Calculated properties

Within HSE06, the complex formed by a Fe dopant on a Ga site and an As dopant on a N site in alpha-gallium nitride (charge 0, spin 5/2, about C3v symmetry, nucleus: As with 3 Ga at 2.27 Å and 1 Fe at 2.30 Å, part of the defect, 2.3 Å from the atom with the most spin) (remark: the isotropic part lacks core polarization; in a test radical the isotropic part was over 25% off the all-electron value) is found to have a smallest-magnitude principal value of the ⁷⁵As hyperfine tensor of 61.4 MHz, an intermediate-magnitude principal value of the ⁷⁵As hyperfine tensor of 61.4 MHz and a ⁷⁵As A-tensor principal value A_3 (ordered by increasing magnitude) of 93.2 MHz.

Within r2SCAN on HSE06 geometries, the complex formed by a vanadium dopant on a Si site and a Sc dopant on a Si site in 4H-silicon carbide (4H polytype, charge +1, spin 1/2, on the quasi-cubic site of Si and the quasi-cubic site of Si, about C1 symmetry, nucleus: Si with 4 C at 1.86 to 1.88 Å, 1.86 Å from the atom with the most spin) is found to have a N↑ − N↓ in the atom's Voronoi cell of -0.001 electrons.

Within PBE0-D3(BJ)//ωB97X-D3(BJ), the gas-phase dissociation WCl5(py) → WCl4(py) + Cl (py: pyridine) (remark: not checked against measurements) is found to have a bond dissociation energy at 0 K of 2.78 eV.

Within PBEsol on HSE06 geometries, the complex formed by a Si monovacancy and a Sn dopant on a Ge site in zinc-blende SiGe [F-43m] (an ordered alloy, charge +1, spin 1/2, about Cs symmetry, nucleus: Ge with 3 Si at 2.40 to 2.44 Å, 3.86 Å from the atom with the most spin, mean of 2 alike) (remark: sensitive to the k-mesh) is found to have a N↑ − N↓ in the atom's Voronoi cell of 0.048 electrons.

Within HSE06, an Au dopant on a Hf site in HZO (HfZrO4) [Pc] (net spin 1 μB at charge -4 and 0 μB at charge -5, in a metastable form at charge -4) (remark: one charge is never the lowest (negative U); it has rearranged away from the named sites; an unsure charge correction; such values missed their lab check) is found to have an E_rel (q = -4, from the q = -5 geometry) of 1.04 eV, a Huang-Rhys parameter for charge state -4, from the relaxed geometry of charge state -5 of 40, a ħω_eff, charge state q = -4, along the -4/-5 configuration coordinate of 21 meV, an E_rel (q = -5, from the q = -4 geometry) of 1.10 eV, a Huang-Rhys parameter for charge state -5, from the relaxed geometry of charge state -4 of 41 and a ħω_eff, charge state q = -5, along the -4/-5 configuration coordinate of 22 meV.

Within LAK on r2SCAN geometries, an O atom (bonded to 1 In, 1 Ga and 1 Zn; 3.70 Å from the defect) at interstitial H (charge -1; as a hydroxyl; nearest metals Ga at 2.3 Å, Zn at 2.5 Å, Zn at 2.8 Å, Ga at 2.9 Å and In at 2.9 Å) in amorphous In-Ga-Zn oxide (In:Ga:Zn = 2:3:1) (remark: such values missed their lab check; a learned potential made the glass; it may ionize in a larger cell; metals trap two of the electrons, and in HSE06 such forms are almost never as stable as charge +1) is found to have a C_Q(¹⁷O) of 4.08 MHz.

Cl on O's site next to Si on Zr's site in monoclinic ZrO2 [P21/c] (charge 0, spin 1/2, on the O site with 3 Zr at a mean 2.09 Å, about C1 symmetry, nucleus: Zr with 7 O at 2.05 to 2.31 Å, 3.3 Å from the atom with the most spin) was studied in r2SCAN on HSE06 geometries (remark: hardly checked against measurements for such a metal; this charge is never the stable one; much of the isotropic part may be the PAW potential's error; the isotropic part is numerically unsure by about 3 MHz; the orbital term is left out, and may be large; the isotropic part lacks core polarization; in a test radical the isotropic part was over 25% off the all-electron value), where its isotropic hyperfine parameter a for zirconium-91 equals 9.13 MHz.

subsurface O interstitial in Si-terminated C49-TiSi2(021) (axes a < c < b, the most weakly bound atom of an adsorbed layer of 9.8 O atoms/nm² (8 per cell), with the others left on the surface, most stable site 2.37 to 4.73 Å deep) was studied in r2SCAN+rVV10 on rescaled rev-vdW-DF2 geometries (remark: the same calculation in rev-vdW-DF2 missed its lab check on pure metals; the real surface would probably be partly covered by its own adatoms; the layer reconstructs the surface, and other reconstructions may be lower; a whole plane shifted sideways, so it may depend on the slab's size), where its energy relative to adsorbed O equals 2.34 eV.

Within r2SCAN, an Os dopant on an Al site in Ni2Al3 [P-3m1] (the lowest of the inequivalent sites, rich limits set by the pure elements or spontaneous vacancies, ignoring other compounds) (remark: not checked against measurements) is found to have a heat of solution of bulk osmium at the Ni-rich limit of 1.38 eV and a heat of solution of bulk osmium at the Al-rich limit of 2.44 eV.

Within r2SCAN+rVV10, the band of the bend of OH bonded to Si and Sn (one mode per cell) at the reacting site before the step Sn-O-H* + HfCl4 → Sn-O-HfCl3* + HCl (earlier: SnCl4 binds at O-H and loses Cl as HCl, then H2O replaces the grafted group's Cl with OH, releasing HCl (three times)) on (101) surface of α-cristobalite SiO2 with 4.9 Q³ silanols/nm² (1.6 nm² cell) is found to have an assigned motion's contribution to the vibrational band of 54 %.

Within rev-vdW-DF2, SiH3CH3 on the Si-terminated (110) surface of Mo5Si3 (remark: this method missed its lab check on binding energies; some starts fell apart, so it may be short-lived) is found to have a harmonic-oscillator adsorption free energy at 10 Pa, 200 °C of -0.05 eV, a harmonic-oscillator adsorption free energy at 10 Pa, 300 °C of 0.20 eV and a harmonic-oscillator adsorption free energy at 10 Pa, 400 °C of 0.45 eV.

Within HSE06, a C interstitial in Al7BN8 [Cm] (an ordered alloy, with the pure elements as reservoirs) (remark: a lower state may be missing; not checked against measurements) is found to have a defect charge state q (E_F at midgap) of 1 e and a formation energy at the VBM for charge state +1 of 1.49 eV.

Within rev-vdW-DF2//r2SCAN+rVV10, the reaction Sr* + 2 F* + 2 Si(CH3)3(OCH3)(g) → Sr vacancy + Sr(OCH3)2(g) + 2 SiF(CH3)3(g) at a top Sr atom (originally bonded to 7 F) on (111) surface of SrF2 (1.29 nm² cell) (remark: r2SCAN+rVV10 missed its lab check on which materials etch) is found to have a total reaction energy per atom removed of 6.60 eV.

gaseous RhF6 (name: rhodium hexafluoride) was studied in binary-encounter-Bethe (BEB) theory on G0W0 levels//ωB97X-D3(BJ) (remark: not checked against measurements), where its peak total electron-impact ionisation cross-section equals 11.6 Å² and its electron energy at the ionization cross section maximum equals 118 eV.

The O atom (of those within 4 Å) whose 1s level changes most at an O vacancy holding one H (charge +1) in amorphous oxide of In and Ga in the atomic ratio 2:1 was studied in LAK on r2SCAN geometries (remark: such values missed their lab check; a learned potential made the glass; some sites aren't minima in HSE06; some sites include a lasting rearrangement of the glass), where its site-averaged magnitude of C_Q for ¹⁷O coordinated to 3 In and 1 Ga (8 sites) equals 2.54 MHz and its site-averaged ¹⁷O quadrupolar coupling magnitude abs(C_Q) over 3 sites bonded to 4 In equals 2.43 MHz.

Within rev-vdW-DF2 on r2SCAN+rVV10 geometries, the reaction S-S + HBr → S-Br + H-S of one molecule with one S-S bond in amorphous GeS2 (at one 2.06 Å bond picked as typical, with the attacked S bonded to 1 S and 1 Ge, and the leaving S to 1 S and 1 Ge at an angle of 102° to the bond) (remark: barely checked against measurements; a learned potential made the glass; probably about 0.2 eV too low, to judge by coupled cluster on molecules; the highest of 2 saddles; a higher saddle may lie on the way) is found to have a ΔE‡ (relative to the separated gas molecule and glass) of 0.91 eV and a ΔE‡ relative to the molecule's lowest minimum beside the bond of 1.43 eV.

An O atom (neighbours Ga at 1.81 Å (which has 4 O), Zn at 1.88 Å (3 O), Zn at 1.96 Å (4 O)) in amorphous oxide of Ga and Zn in the atomic ratio 5:1 (defect-free, quenched sample 6, 1 eV broadening, energy scale calibrated to ZnO's measured peak) was studied in r2SCAN with a full core hole (remark: such values missed their lab check; a learned potential made the glass), where its E_onset (O K-edge, σ = 0.25 Mb) equals 532.33 eV, its normalized first moment of the O K-edge XAS spectrum over 528–548 eV equals 538.84 eV, its energy of the 1st of 4 peaks in the oxygen K-edge X-ray absorption spectrum equals 534.3 eV, its O K-edge XAS peak position (peak 2 of 4) equals 536.2 eV, its E_peak (O K-edge absorption, peak 3 of 4) equals 540.7 eV and its energy position of peak 4 of 4 in the O K-edge X-ray absorption near-edge structure equals 546.4 eV.

the gas-phase reaction WCl5 + Si(OH)(NH2)3 → W(OSi(NH2)3)Cl4 + HCl (second reactant: a molecular model of a silanol on nitride; surface modeled: silicon nitride) was studied in ωB97X-D3(BJ) (remark: the new group bends back onto the metal, which a surface may not allow), where its W-O distance (new bond, first product) equals 1.86 Å, its MBO(W–O) for the new bond in the first product equals 1.15 and its q_W (Hirshfeld, product 1) equals 0.55 e.

Within TASK, Zn replacing Al near the interface of an amorphous Al2O3 layer on amorphous In3GaZn2O8 (0.3 Å into the amorphous In3GaZn2O8 from interface 1, at a site bonded to 5 O) (remark: one site in one model; one charge is only metastable; the glass itself may hold the carrier; involves a charge at which the stack's own anions bond to each other; not converged with the cell's size; the same calculation in HSE06 missed its lab check) is found to have an ε(+1/0) − E_VBM, a-In3GaZn2O8 of -0.32 eV and an ε(+1/-1) − E_VBM, a-In3GaZn2O8 of -0.13 eV.

Within r2SCAN-D4/SMD//B3LYP-D4, the aqueous cleavage of the Si-P bond of SiH2(OH)-PH2 (a cluster model of phosphorus-doped silicon) by F⁻ with NH4⁺ (3 further explicit waters, etchant at 1 mol/L, its parts already together, associative path) (remark: this method missed its lab check; the change with temperature is unreliable) is found to have a lg(k/s⁻¹) per bond from Eyring theory at 80 °C and c(preassociated etchant) = 1 mol/L of 5.1.

Within r2SCAN molecular dynamics, the recoil ejection of IrO from the surface of Ir(111), with a quarter layer of O in fcc hollows (2×2) (kick along the outward normal to the group IrO as a whole with ligands that it shared with its neighbours, which has 9 Ir-Ir and 2 O-Ir bonds to the surface and whose Ir lies 1.22 Å below the highest atom, 1.02 nm² cell at 0 K, one trajectory after a recoil of 9.908 eV) is found to have an outward normal displacement Δz of IrO at 17.04 fs of 0.500 Å, an outward normal displacement Δz of IrO at 38.04 fs of 1.06 Å, an outward normal displacement Δz of IrO at 59.04 fs of 1.54 Å, an outward normal displacement Δz of IrO at 83.04 fs of 2.00 Å, an outward normal displacement Δz of IrO at 115.93 fs of 2.54 Å and an outward normal displacement Δz of IrO at 154.93 fs of 3.03 Å.

a short-circuited TiN(111)/HfO2(001)/TiN(111) capacitor with a polar Pca2_1 film and N-terminated electrodes (8 cation planes thick, rock-salt TiN strained to fit the film, abrupt single-domain model, polarization counted from cubic fluorite, at the interface that the polarization points away from) was studied in r2SCAN+rVV10 (remark: not checked against measurements; an electrode reconstructed; the film reconstructed here), where its vertical distance between the outermost film cations and the electrode's surface plane equals 3.52 Å, its rumpling of the electrode's first atomic plane equals 1.76 Å, its area-normalized Bader charge of the adjacent half-electrode equals 2.69 e/nm², its average net Bader charge of the outermost O in the film equals -1.27 e and its greatest out-of-plane protrusion of the film's O atoms past its interfacial cation layer equals 1.34 Å.

gaseous Nb(NtBu) (name: (tert-butylimido)niobium) was studied in binary-encounter-Bethe (BEB) theory on G0W0 levels//ωB97X-D3(BJ) (remark: not checked against measurements), where its k_iz (Maxwellian, T_e = 2 eV) equals 2.6e-15 m³/s, its k_iz (Maxwellian, T_e = 3 eV) equals 1.2e-14 m³/s, its k_iz (Maxwellian, T_e = 5 eV) equals 5.1e-14 m³/s and its k_iz (Maxwellian, T_e = 10 eV) equals 1.9e-13 m³/s.

the reaction Zr(CH3)2Cp2* → Zr(CH2)(CH3)Cp2* + H* on Si-terminated ZrSi2(021) (axes c < a < b) was studied in optB88-vdW//rev-vdW-DF2 (remark: this method puts whole depositions too far uphill), where its surface reaction energy ΔE, each adsorbate in its own cell equals -0.93 eV.